Computed values

## C7 Ga4 I1 Sc2 Zr10 (R-3m)
r²SCAN results
calculated density: 6.20 g/cm3
ΔE vs. competing phases: 62 meV/atom
energy of cohesion: 6.32 eV/atom
electronic DOS g(EF): 0.28 per eV per atom